Within r2SCAN, a Ga atom (neighbours O at 1.83, 1.84, 1.85 and 1.87 Å; nearest metal Ga at 3.18 Å) in amorphous InGaZnO$_{4}$ with a low mass density of 4.75 g cm⁻³ (no defects, quench #5) (remark: not checked against measurements; a learned potential made the glass) is found to have an initial-state Ga 1s binding-energy shift (relative to its element's mean in the defect-free film) of -0.06 eV.